## P-3m1 Ni2In3(10-10) on Cmcm Pd3Te2(010)
r2SCAN+rVV10 results
shortest distance across: 2.52 Å
contact potential: -0.421 eV

## P4/mmm TiAl(001) on Pnma LaInO3(100)
r2SCAN+rVV10 results
shortest distance across: 2.12 Å
interface dipole: 1.94 eV

## Fm-3m Al(111)/Pnma YAlO3(100)
r2SCAN+rVV10 results
shortest distance across: 1.85 Å
interface dipole: 0.925 eV

## Pm-3m VIr3(111)/Cmc2_1 Si2N2O(110)
r2SCAN+rVV10 results
shortest distance across: 2.16 Å
interface dipole: 0.274 eV

## P6/mmm NdGa2(0001)/Cmc2_1 Ag2GeS3(100)
r2SCAN+rVV10 results
shortest distance across: 2.65 Å
interface dipole: -0.673 eV

## Pnma GeSe(100) on P3221 SiO2(01-11)
r2SCAN+rVV10 results
shortest distance across: 1.84 Å

## P2_1/m HfTe3(001)/F-43m CdTe(110)
r2SCAN+rVV10 results
shortest distance across: 3.68 Å
interface dipole: -0.000696 eV

## Fm-3m Rh(110)/R-3m NaInSe2(10-14)
r2SCAN+rVV10 results
shortest distance across: 2.40 Å
interface dipole: 0.420 eV

## P4_12_12 Ti5Si4(100)/C2/c Y2SiO5(10-1)
r2SCAN+rVV10 results
shortest distance across: 1.98 Å
interface dipole: 1.20 eV

## P-3m1 Co2AlSi2(0001) on C2/c BiVO4(11-1)
r2SCAN+rVV10 results
shortest distance across: 1.67 Å
interface dipole: 0.873 eV

## Fm-3m Cu(111)/P2_1/c LaVO4(011)
r2SCAN+rVV10 results
shortest distance across: 2.05 Å
interface dipole: 0.841 eV

## I4/mmm In(101)/P4/nmm LaSF(101), lattice match 3
r2SCAN+rVV10 results
shortest distance across: 2.60 Å
interface dipole: -0.321 eV

## I4/mcm Ta2B(101) on F-43m GaN(110)
r2SCAN+rVV10 results
shortest distance across: 2.04 Å
interface dipole: -0.512 eV

## Amm2 BaTiO3(100)/Cmc2_1 SrBi2Ta2O9(100)
r2SCAN+rVV10 results
shortest distance across: 1.98 Å

## Fm-3m ZrC(100) on Pbam Bi2Al4O9(100), fit 3
r2SCAN+rVV10 results
shortest distance across: 3.01 Å
interface dipole: 0.0862 eV

## Cmmm Ta5B6(010)/P6_3/mmc Ru(0001)
r2SCAN+rVV10 results
shortest distance across: 2.08 Å